{"compound": "unsupported 6-cation-layer (001) slab cleaved from ferroelectric o-Hf0.5Zr0.5O2 (Pca21)", "system": "polar axis c, Hf and Zr in alternate planes, 1×2 cell, with 2 × (OH⁻ added on the positive face and H⁺ added on the negative face), doped with 2 La for Hf and 1 O vacancy per 53 Å² cell, dopants in the outermost cation layer at the polarization's negative face", "method": "r²SCAN+rVV10", "remark": "not checked against measurements", "⟨ECoN⟩ of La": 5.2, "average La bond length [Å]": 2.385, "average Bader effective charge of La [e]": 2.18, "shortest La–La distance [Å]": 5.01, "shortest La–V_O distance [Å]": 2.00, "mean bond-vector change far from the dopant atoms [Å]": 0.02}
{"compound": "T-phase (P42/nmc) HfO2 (101) film with 6 layers of metal ions and vacuum on both sides", "system": "indexed on a 3.6 × 3.6 × 5.2 Å cell, bare, doped with 1 La for Hf and 1 F for O per 45 Å² cell, dopants in the outermost cation layer", "method": "r²SCAN+rVV10", "remark": "not checked against measurements; the doped film is only metastable", "⟨ECoN⟩ of La": 6.9, "average La bond length [Å]": 2.462, "average Bader effective charge of La [e]": 2.20, "mean number of cations bound to F": 2, "average F bond length [Å]": 2.240, "average Bader effective charge of F [e]": -0.80}